PmRbTe4 (P4/nbm, No. 125) / r²SCAN+rVV10 / energy separation ΔE to the next valence band 0.72 eV
Zr2AlC MAX phase (P63/mmc) / r2SCAN meta-GGA / modulus of the aluminum nuclear quadrupole coupling e²Qq/h 19.1 MHz / highest-frequency Al NQR line 5.73 MHz / Vzz(C) 0.26 ×10²¹ V/m² / asymmetry parameter of the electric field gradient at C 0.00
C11H12OS2 (P-1, No. 2) / r²SCAN+rVV10 / incompressibility 11 GPa
PdCdCuO4 (Imma, No. 74) / HSE06 hybrid DFT / highest Cu on-site moment magnitude within atom-centered spheres 0.74 μ_B / highest O on-site moment magnitude within atom-centered spheres 0.12 μ_B
GaAu6Ca (P4/mmm, No. 123) / r2SCAN meta-GGA / D(EF) 0.33 per eV per atom
Ti2PdCuGa2 (P-6m2) / r2SCAN meta-GGA / 3d-projected local density of states at the Fermi level per eV per titanium atom 0.77 / 4d-projected local density of states at the Fermi level per eV per palladium atom 0.16 / 3d-projected local density of states at the Fermi level per eV per copper atom 0.13 / 4s-projected local density of states at the Fermi level per eV per gallium atom 0.011 / 4p-projected local density of states at the Fermi level per eV per gallium atom 0.24
Ni5LaSi2 (Immm, No. 71) / r2SCAN meta-GGA / energy width ΔE of the hyperbolic window 0.00 eV / average interband dielectric loss factor ε″ over the 800–2500 nm band 45
Ba5AgAu4 (P4/mmm) / r2SCAN meta-GGA / formation energy from the elements -0.7 eV/atom
Mn2Mg3O8 (Cmce, No. 64) / r²SCAN+U / 3d orbital population per Mn atom (occupied states) 4.8 / mean energy of the filled manganese 3d states measured from the valence band edge -4.58 eV / 2p orbital population per O atom (occupied states) 5.1 / mean energy of the filled oxygen 2p states measured from the valence band edge -3.25 eV
GaAuMg4 (P4/mmm, No. 123) / r2SCAN meta-GGA / bare conduction-electron plasma energy Ep 5.90 eV / minimum unscreened ħω_p over polarizations 5.28 eV / energy of the lowest-lying plasmon 10.84 eV / LSPR quality factor −ε′/ε″ (λ = 633 nm) 1.4 / fraction of incident sunlight absorbed by an opaque specimen 27 % / visible transmittance T_vis at a film thickness of 10 nm 43 %
EuGdSe2 (R-3m) / HSE06 hybrid DFT / computed E_gap 0.0 eV
Ga3FeSc (Pm-3m, No. 221) / r2SCAN meta-GGA / 4p orbital population per Ga atom (occupied states) 2.2 / centroid of the occupied Ga 4p PDOS (EF = 0) -3.73 eV
Sc3Te4 (R3m, No. 160) / r²SCAN+rVV10 / spectral reflectance R(λ) at 450 nm 38 % / spectral reflectance R(λ) at 550 nm 37 % / spectral reflectance R(λ) at 633 nm 34 % / spectral reflectance R(λ) at 650 nm 34 %
AgScSnSe4 (Imma) / r²SCAN+rVV10 / D(EF) 0.019 per eV per atom
Ag2PdSc8 (C2/m, No. 12) / r2SCAN meta-GGA / free-carrier plasma frequency 1.23 eV / RMS Fermi velocity 1.56 ×10⁵ m/s / resistivity–mean free path product (ρλ) 54.7 ×10⁻¹⁶ Ω m² / minimum plasma frequency 0.92 eV / highest plasma frequency ωp in any direction 1.40 eV / resistivity–mean free path product along the best axis 41.9 ×10⁻¹⁶ Ω m²
Zn2Rh3Hf (P-3m1, No. 164) / r2SCAN meta-GGA / average interband dielectric loss factor ε″ over the 800–2500 nm band 29
ThI2Br2 (C2/m, No. 12) / r²SCAN+rVV10 / shortest Th–Br bond length 2.71 Å / shortest Th–I bond length 3.18 Å
K5Mn2S6 (C2/c) / r²SCAN+rVV10 / volume per atom 29 Å^3/atom
NpCe2K3N6 (C2/m, No. 12) / r2SCAN meta-GGA / m*_DOS (electrons) 15 m0 / CB effective density of states at 300 K 1.5e+21 per cm³ / energy offset of the second conduction band from the first 0.39 eV / hole effective mass 2.2 m0 / valence-band density-of-states effective mass 4.8 m0 / VB effective density of states at 300 K 2.6e+20 per cm³
C10H18N8O14U (P-1, No. 2) / HSE06 hybrid DFT / computed E_gap 3.6 eV
SnGa2Sc8 (C2/m, No. 12) / r2SCAN meta-GGA / incompressibility 69 GPa
Zn6RuLa2 (C2/m, No. 12) / r2SCAN meta-GGA / formation energy from the elements -0.3 eV/atom
ordered TiGa0.25Al0.75 (Pmmm, No. 47) / r2SCAN meta-GGA / formation energy from the elements -0.5 eV/atom
ZnPtSc2 (P4/mmm, No. 123) / r2SCAN meta-GGA / electronic density of states N(EF) with SO coupling 0.54 per eV per atom / spin-orbit-corrected cohesive energy E_coh 4.53 eV/atom